DFT results

Calculations on a freestanding sheet of WSeTe (in-plane εxx = εyy = -0.5%) with r2SCAN+rVV10 (remark: doubtful) yield an electron affinity χ of 3.90 eV.
With GGA-PBE, we obtain for GaAlNP (No. 25) (+1.5% [100] uniaxial strain, lateral dimensions fixed) (remark: doubtful) a near-Fermi-level density of states (DOS, window half-width ≈ 0.2 eV) of 0.033 states/eV per atom.
With r2SCAN meta-GGA, we obtain for ordered In0.5Ga0.5Se (No. 23) (remark: doubtful: the gap is so narrow that the bands may be inverted) a hole effective mass (harmonic mean over directions) of 0.467 m0.
With r2SCAN meta-GGA, we obtain for Ga2AlP3 (P-3m1) (remark: doubtful: it includes the strain energy of another functional's geometry) a formation energy per atom of -0.12 eV per atom.